Computed values

Boltzmann equation in r2SCAN predicts that zircon-type ScPO4 (space group I41/amd) (temperature: 300) has an average κL (r2SCAN, 300 K) of 17.0 W/m·K, a r2SCAN BTE phonon thermal conductivity κph in the direction of poorest heat conduction at 300 K of 14.41 W/m·K, a ratio of largest to smallest principal lattice thermal conductivity at 300 K from the phonon Boltzmann equation at the r²SCAN level of 1.55, an average phonon broadening relative to mode frequency at 300 K from the BTE with the r2SCAN functional of 1.09 % and a coherence fraction κC/(κP + κC) at 300 K from r2SCAN BTE calculations of 3.79 %.
Boltzmann equation in r2SCAN predicts that ThRu2P2 (space group Pnma, #62) (temperature: 300) has an average κL (r2SCAN, 300 K) of 8.8 W/m·K, a r2SCAN BTE phonon thermal conductivity κph in the direction of poorest heat conduction at 300 K of 7.29 W/m·K, a ratio of largest to smallest principal lattice thermal conductivity at 300 K from the phonon Boltzmann equation at the r²SCAN level of 1.50, an average phonon broadening relative to mode frequency at 300 K from the BTE with the r2SCAN functional of 0.86 % and a coherence fraction κC/(κP + κC) at 300 K from r2SCAN BTE calculations of 1.73 %.
Boltzmann equation in r2SCAN gives ZnAlGeN3 (space group C222, #21) (temperature: 300) an average κL (r2SCAN, 300 K) of 63.4 W/m·K, a r2SCAN BTE phonon thermal conductivity κph in the direction of poorest heat conduction at 300 K of 55.74 W/m·K, a ratio of largest to smallest principal lattice thermal conductivity at 300 K from the phonon Boltzmann equation at the r²SCAN level of 1.22, an average phonon broadening relative to mode frequency at 300 K from the BTE with the r2SCAN functional of 0.38 % and a coherence fraction κC/(κP + κC) at 300 K from r2SCAN BTE calculations of 0.29 %.
Boltzmann equation in r2SCAN gives orthorhombic zinc germanium nitride (space group Pna2_1, #33) (temperature: 300) an average κL (r2SCAN, 300 K) of 63.9 W/m·K, a r2SCAN BTE phonon thermal conductivity κph in the direction of poorest heat conduction at 300 K of 61.83 W/m·K, a ratio of largest to smallest principal lattice thermal conductivity at 300 K from the phonon Boltzmann equation at the r²SCAN level of 1.08, an average phonon broadening relative to mode frequency at 300 K from the BTE with the r2SCAN functional of 0.72 % and a coherence fraction κC/(κP + κC) at 300 K from r2SCAN BTE calculations of 0.32 %.
Boltzmann equation in r2SCAN gives BeSiP2 (space group Pmc21) (temperature: 300) an average κL (r2SCAN, 300 K) of 111.0 W/m·K, a r2SCAN BTE phonon thermal conductivity κph in the direction of poorest heat conduction at 300 K of 97.81 W/m·K, a ratio of largest to smallest principal lattice thermal conductivity at 300 K from the phonon Boltzmann equation at the r²SCAN level of 1.39, an average phonon broadening relative to mode frequency at 300 K from the BTE with the r2SCAN functional of 0.25 % and a coherence fraction κC/(κP + κC) at 300 K from r2SCAN BTE calculations of 0.04 %.
Boltzmann equation in r2SCAN predicts that beryllium silicon nitride (space group P-4m2, #115) (temperature: 300) has an average κL (r2SCAN, 300 K) of 271.7 W/m·K, a r2SCAN BTE phonon thermal conductivity κph in the direction of poorest heat conduction at 300 K of 173.23 W/m·K, a ratio of largest to smallest principal lattice thermal conductivity at 300 K from the phonon Boltzmann equation at the r²SCAN level of 1.85, an average phonon broadening relative to mode frequency at 300 K from the BTE with the r2SCAN functional of 0.13 % and a coherence fraction κC/(κP + κC) at 300 K from r2SCAN BTE calculations of 0.03 %.
Boltzmann equation in r2SCAN gives Pb3Sb4O9 (space group R3, #146) (temperature: 300) an average κL (r2SCAN, 300 K) of 0.63 W/m·K, a r2SCAN BTE phonon thermal conductivity κph in the direction of poorest heat conduction at 300 K of 0.62 W/m·K, a ratio of largest to smallest principal lattice thermal conductivity at 300 K from the phonon Boltzmann equation at the r²SCAN level of 1.03, an average phonon broadening relative to mode frequency at 300 K from the BTE with the r2SCAN functional of 7.97 % and a coherence fraction κC/(κP + κC) at 300 K from r2SCAN BTE calculations of 49.48 %.
Boltzmann equation in r2SCAN predicts that YTaNb2O6 (space group C222_1, #20) (temperature: 300) has an average κL (r2SCAN, 300 K) of 20.4 W/m·K, a r2SCAN BTE phonon thermal conductivity κph in the direction of poorest heat conduction at 300 K of 9.47 W/m·K, a ratio of largest to smallest principal lattice thermal conductivity at 300 K from the phonon Boltzmann equation at the r²SCAN level of 2.73, an average phonon broadening relative to mode frequency at 300 K from the BTE with the r2SCAN functional of 0.46 % and a coherence fraction κC/(κP + κC) at 300 K from r2SCAN BTE calculations of 0.74 %.
Boltzmann equation in r2SCAN gives YScB2N4 (space group R-3m, #166) (temperature: 300) an average κL (r2SCAN, 300 K) of 22.0 W/m·K, a r2SCAN BTE phonon thermal conductivity κph in the direction of poorest heat conduction at 300 K of 20.26 W/m·K, a ratio of largest to smallest principal lattice thermal conductivity at 300 K from the phonon Boltzmann equation at the r²SCAN level of 1.26, an average phonon broadening relative to mode frequency at 300 K from the BTE with the r2SCAN functional of 1.29 % and a coherence fraction κC/(κP + κC) at 300 K from r2SCAN BTE calculations of 1.72 %.
Boltzmann equation in r2SCAN predicts that FrNb3O8 (space group P21/m) (temperature: 300) has an average κL (r2SCAN, 300 K) of 1.23 W/m·K, a r2SCAN BTE phonon thermal conductivity κph in the direction of poorest heat conduction at 300 K of 0.59 W/m·K, a ratio of largest to smallest principal lattice thermal conductivity at 300 K from the phonon Boltzmann equation at the r²SCAN level of 2.98, an average phonon broadening relative to mode frequency at 300 K from the BTE with the r2SCAN functional of 3.14 % and a coherence fraction κC/(κP + κC) at 300 K from r2SCAN BTE calculations of 20.86 %.
Boltzmann equation in r2SCAN predicts that Ge7SiO16 (space group Cmmm) (temperature: 300) has an average κL (r2SCAN, 300 K) of 33.9 W/m·K, a r2SCAN BTE phonon thermal conductivity κph in the direction of poorest heat conduction at 300 K of 24.59 W/m·K, a ratio of largest to smallest principal lattice thermal conductivity at 300 K from the phonon Boltzmann equation at the r²SCAN level of 2.07 and an average phonon broadening relative to mode frequency at 300 K from the BTE with the r2SCAN functional of 0.88 %.
Boltzmann equation in r2SCAN gives ZnGa2GeN4 (space group I-42m, #121) (temperature: 300) an average κL (r2SCAN, 300 K) of 85.9 W/m·K, a r2SCAN BTE phonon thermal conductivity κph in the direction of poorest heat conduction at 300 K of 84.55 W/m·K, a ratio of largest to smallest principal lattice thermal conductivity at 300 K from the phonon Boltzmann equation at the r²SCAN level of 1.05, an average phonon broadening relative to mode frequency at 300 K from the BTE with the r2SCAN functional of 0.39 % and a coherence fraction κC/(κP + κC) at 300 K from r2SCAN BTE calculations of 0.22 %.